formula, symmetry, functional, energy of formation [eV/atom], experiment
AlInSc₂N₄, R3̄m, PET-OMAD-S (machine-learned potential), -1.27, -
MoWTaSi₆, Fmm2, LDA, -0.49, -
Ru₂BaAsP, I4mm, r²SCAN, -0.95, -
Zn₂Zr, P6̄2m, HSE06, -0.29, Zn2Zr (Fd-3m): formation enthalpy -148 kJ/mol (298 K)